Ag2Cu2TiS4 in I-42m, Al substituting for Ti (Al_Ti), 1 of 4 replaced by PBEsol (remark: doubtful) -> substitution energy 2.58 eV
V2MoMn in Fm-3m, Fe substituting for Mn (Fe_Mn), 1 of 8 replaced by PBEsol -> substitution energy 0.03 eV
FeSi-type TcSi, Zn substituting for Si (Zn_Si), 1 of 16 replaced by PET-OMAD-S (machine-learned potential) -> substitution energy 1.91 eV
HfZr3Sb2P2 in P3m1, Se substituting for P (next to 3 Hf and 3 Zr), 1 in 8 by PET-OMAD-S (machine-learned potential) -> substitution energy 0.75 eV
TiNb2C2 in C2/c, Zr substituting for Ti (Zr_Ti), 1 of 6 replaced by r²SCAN -> substitution energy 0.26 eV
Be3ZnSe4 in P-43m, I substituting for Se, 1 in 32 by PBEsol (remark: doubtful) -> substitution energy 2.48 eV
Pt2Ni3 in I4/mmm, Cu substituting for Pt (Cu_Pt), 1 of 10 replaced by PBEsol -> substitution energy -0.13 eV
Ti4Ir7Si6 in Im-3m, Ta substituting for Ti (Ta_Ti), 1 of 8 replaced by MACE-MPA-0 (machine-learned potential) -> substitution energy 1.12 eV
CuHf2Bi3 in P-4m2, Zn substituting for Cu (Zn_Cu), 1 of 4 replaced by r2SCAN+SOC (remark: doubtful: it includes the strain energy of another functional's geometry) -> substitution energy -0.43 eV
InGa3PAs3 in Pmm2, Pb substituting for Ga (next to 3 As and 1 P), 1 in 12 by SCAN+rVV10 (remark: doubtful: it includes the strain energy of another functional's geometry) -> substitution energy 1.81 eV
SrNb5O8 in P4/m, Zr substituting for Nb (Zr_Nb) (4-fold site), 1 of 10 replaced by r2SCAN+SOC -> substitution energy 0.14 eV
Ag2Cu in P-3m1, Cd substituting for Ag (Cd_Ag) (site 1 of 3), 1 of 24 replaced by vdW-DF-cx (remark: doubtful: it includes the strain energy of another functional's geometry) -> substitution energy -0.24 eV
C54-TiSi2, Re substituting for Si (Re_Si), 1 of 24 replaced by r²SCAN -> substitution energy 1.53 eV
Sn2SSe2Te in C2/m, Sb substituting for Te (Sb_Te), 1 of 4 replaced by SG4 -> substitution energy 0.88 eV
Ru2B3 in P63/mmc, Sc substituting for Ru (Sc_Ru), 1 of 16 replaced by LDA (remark: doubtful: it includes the strain energy of another functional's geometry) -> substitution energy 1.15 eV
Ru2RhAl3 in P4/mmm, Ag substituting for Rh (Ag_Rh), 1 of 4 replaced by MACE-MPA-0 (machine-learned potential) -> substitution energy 1.84 eV
ScCu2Si2 in I4/mmm, Zr substituting for Sc (Zr_Sc), 1 of 5 replaced by PET-OMat-S (machine-learned potential) -> substitution energy 0.04 eV
Cs2Pt3Se4 in Fmmm, P substituting for Se (P_Se), 1 of 16 replaced by SevenNet-l3i5 (machine-learned potential) -> substitution energy 0.06 eV
TaRhSi in Pnma, Ti substituting for Ta (Ti_Ta), 1 of 8 replaced by HSE06 -> substitution energy -0.30 eV
cubic BaZrO3 in Pm-3m, Cr substituting for Zr, 1 in 8 by r²SCAN (remark: doubtful) -> substitution energy 5.65 eV
zinc blende ZnS, Mo substituting for Zn (Mo_Zn), 1 of 16 replaced by r2SCAN+rVV10 -> substitution energy 3.64 eV
monoclinic ZrO2 in P21/c, Sb substituting for Zr (Sb_Zr), 1 of 16 replaced by r²SCAN -> substitution energy 8.08 eV
K2MgH4Cr2O10 in P-1, Ta substituting for Cr (Ta_Cr), 1 of 6 replaced by r²SCAN -> substitution energy -0.64 eV
Pd3In in Pm-3m, Be substituting for Pd (Be_Pd), 1 of 24 replaced by SevenNet-l3i5 (machine-learned potential) -> substitution energy 0.04 eV